Computed values

At the MACE-MPA-0 (machine-learned potential) level, Y$_{5}$NiTe$_{4}$ in No. 87 (in the Y$_{5}$NiSe$_{4}$ lattice) shows an isotropic shear modulus μ (Hill approximation) of 41.65 GPa, a VRH Young's modulus of 111.2 GPa, an elastic stiffness c11 of 210.0 GPa, an elastic stiffness c12 of 76.21 GPa, an elastic stiffness c13 of 46.53 GPa and an elastic stiffness c33 of 254.9 GPa.